DFT results

Formula & Case & Method & Remark & ΔG⦵ at 25 °C [kJ mol⁻¹] \\
\hline
the aqueous conversion of [HfBr(OH)3(H2O)2] (distorted octahedral, singlet) to [HfBr(OH)3(H2O)3] (pentagonal bipyramidal, singlet) & balanced by liquid water & LC-ωPBE-D3(BJ)/SMD//B3LYP-D4 with no outer waters & not checked against measurements & 33.8 \\
aqueous conversion of [Ta(NO2)(OH)4(H2O)] (distorted octahedral, singlet, ligand bound by 1 O) to [Ta(NO2)(OH)4] (octahedral, singlet, ligand bound by 2 O) & balanced by liquid water; ligand, in any protonation state: nitrite & ωB97M-V/SMD//B3LYP-D4 with no outer waters & not checked against measurements & 10.5 \\